Computed values

## Rh(CH₂CHCH₂)(ads) → Rh(ads) + CH₂CHCH₂(ads) on Rh(100)
rev-vdW-DF2 results
remark: an earlier saddle may be higher
d(Rh–C) at the transition state for the bond being cleaved: 3.46 Å
ν_imag of the transition state (magnitude, slab frozen): 99 1/cm
net Bader charge of the adsorbate at the transition state: -0.21 e
zero-point vibrational energy correction to the forward reaction barrier: -0.03 eV